Calculated properties

Compound & Space group & Case & Theory & Remark & EA [eV] & measured \\
\hline
(11-20) Ge2STe surface & No. 160 & 4.0-Å-thick slab & LDA & - & 4.10 & - \\
(010) GeO4Sn surface & No. 14 & 5.0-Å-thick slab & PBE & - & 6.33 & - \\
BiGeSbTe4 & No. 8 & 2D sheet, 1L nanosheet & r²SCAN & doubtful & 4.75 & - \\
CaCdI4 & No. 10 & 2D sheet, 1L nanosheet & r2SCAN+rVV10 & - & 3.98 & - \\
SiH & P-3m1 & sheet, 1 layer & PBEsol+D3 & - & 2.92 & - \\
(100) alpha-cristobalite O2Si surface & No. 92 & 10.2-Å-thick slab & PBE & - & 4.81 & O2Si (phase not stated): electron affinity 0.9 eV \\
Sb2Se2Te & No. 160 & 2D sheet, 2-layer-thick film & PBEsol+D3(BJ) & doubtful & 5.33 & - \\
BiGeScTe4 & No. 160 & 2D sheet, 1L nanosheet & r2SCAN+rVV10 & doubtful & 3.72 & - \\
Bi4S3Te3 & - & 2D sheet & PBE & - & 5.06 & - \\
(100) KRbS3 surface & No. 36 & 7.4-Å-thick slab & r²SCAN & - & 2.71 & - \\
HfTiO4 & P21/m & (010) surface, 3.6 Å film & PBE & - & 4.00 & - \\
layered hexagonal AlN & P63/mmc & (0001) surface, 6.3 Å film & PBE & - & 2.23 & AlN (wurtzite, P63mc): electron affinity 1.9 eV (298 K) \\
GeSb2SeTe3 & No. 160 & 2D sheet, 1L nanosheet & LDA & doubtful & 4.28 & - \\
(11-20) w-BN surface & No. 186 & 3.8-Å-thick slab & LDA & - & 4.43 & BN (cubic, F-43m): electron affinity -0.3 eV \\
(11-20) Si3Sn surface & No. 160 & 6.0 Å film with H-terminated surfaces & PBE & - & 3.36 & - \\
(010) γ-AlH3 surface & - & 7.4-Å-thick slab & HSE06@PBE & - & 3.61 & - \\
(100) rutile O2Ti surface & - & 4.6-Å-thick slab & PBE & - & 4.75 & O2Ti (rutile, P42/mnm): electron affinity 3.9 eV (approximate) \\
SSeW & No. 164 & 2D sheet, 3-layer-thick film & HSE06@PBE & doubtful & 3.93 & - \\
MoS4Se2W2 & - & 2D sheet & revTPSS & doubtful & 4.08 & - \\
HfSSe & No. 156 & 2D sheet, 1L nanosheet & LDA & doubtful & 5.44 & - \\
diamond cubic Si & Fd-3m & (111) surface, 18.9 Å film, hydrogen-capped & PBE & - & 3.87 & - \\
In3PAsSb & P3m1 & (11-20) surface, 6.5 Å film & PBEsol & - & 4.55 & - \\
HgZn2S2Se & Imm2 & (100) surface, 5.9 Å film & PBE+D4 & - & 4.03 & - \\
Al2As3Ga & - & slab model of the (010) surface, ≈12-Å-thick layer, film plane {110} in the underlying cubic frame, outermost As exchanged for Sb & MS2 & - & 4.03 & - \\
(11-20) AlGa2Sb3 surface & No. 156 & 8.6-Å-thick slab & r²SCAN & - & 4.02 & - \\
(110) SC16 AsGa surface & - & 12.2-Å-thick slab & PBEsol & - & 4.38 & AsGa (F-43m): electron affinity 4.07 eV (single crystal, (110) face, photoelectric threshold minus gap) \\
kawazulite (Bi2SeTe2) & - & 2D sheet, 3-layer-thick film & PBE+D3(BJ) & - & 4.66 & - \\
MoSeTe & No. 156 & 2D sheet, 4-layer-thick film & HSE06@PBE & doubtful & 4.65 & - \\
CO3Pb & - & slab model of the (010) surface, thickness of about 8 Å, with substitution of the outermost O by Se & HSE06@PBE & - & 2.96 & - \\
MgO & Fm-3m & (110) surface, 10.4 Å film & PBE+D3(BJ) & - & 2.73 & MgO (Fm-3m): electron affinity 0.85 eV \\
(110) zinc blende CdS surface & - & 10.5-Å-thick slab & LDA & - & 4.84 & CdS (P63mc): electron affinity 4.5 eV \\
(001) perovskite LaO3Sc surface & - & 8.6-Å-thick slab & PBE & - & 1.90 & - \\